First-principles data

rev-vdW-DF2//r2SCAN+rVV10 gives the etch step (*Si)2(*SiH)Si• + Br2(g) → (*Si)2(*SiH)SiBr + Br(g) (the dangling bond taking Br from Br2) on H-terminated Si(100)-(2×1) (one H per dimer atom) (1.18 nm² surface cell) (remark: not checked against measurements; without the halogen atom's spin-orbit coupling) a reaction energy (from the separated reactants to the separated products) of -1.30 eV and a reaction energy (from the separated reactants to the adsorbed products, before desorption) of -2.01 eV.
r2SCAN+rVV10//rev-vdW-DF2 gives the reaction SiH2I2* → SiH2I* + I* on Si-terminated tetragonal WSi2(112) precovered with 5.6 I per nm² (1.24 nm² cell) (remark: not checked against measurements; the surface itself rearranges; the layer rearranges into a higher form than its reference, and a lower one may exist; an adsorbed state may be short-lived; the layer has a lower arrangement that the search missed; may include a further rebuilding of the surface) a reaction energy (each species adsorbed separately) of 0.54 eV.